Computed values

## SnHgS2 [P63mc]
MS2 results
computed band gap: 0.45 eV

## Mn2Mg2SeTe3 [P-4m2]
r2SCAN+rVV10 results
remark: not the ground state
computed band gap: 1.05 eV

## YMgPd6 [P4/mmm]
HSE06 results
computed band gap: 0.00 eV

## Pb2TiSe2S2 [Fmm2]
PBEsol results
computed band gap: 1.39 eV

## Ir4Bi4Se3S [R3]
M06 results
computed band gap: 2.22 eV

## Ga2PSb [I-42d]
HSE12 results
computed band gap: 1.85 eV

## RbAgPbF6 [P312]
HSE06 results
computed band gap: 3.39 eV

## Pb5SrS6 [C2/m]
HSE06 results
computed band gap: 1.54 eV